DFT results

With RPBE//r2SCAN+rVV10, we obtain for the removal of one surface atom as SiF4(g) on F/Si(111), coverage 19.5 F nm⁻², adsorbed on the clean 2×2 adatom/rest-atom reconstruction (simulation cell with a 1.53 nm² cross-section parallel to the surface) (remark: not checked against measurements; a rebuilt layer, which a real surface needn't reach; an upper bound) a minimum removal energy over the sites sampled, any ligands coming from the surface of 0.17 eV. With RPBE//r2SCAN+rVV10, we obtain for the removal of one surface atom as CF4(g) on initially clean, unterminated 4H-SiC(11-20) after adsorbing 22.4 nm⁻² of F (simulation cell with a 1.07 nm² cross-section parallel to the surface) (remark: not checked against measurements; a rebuilt layer, which a real surface needn't reach; an upper bound) a minimum removal energy over the sites sampled, any ligands coming from the surface of 6.96 eV.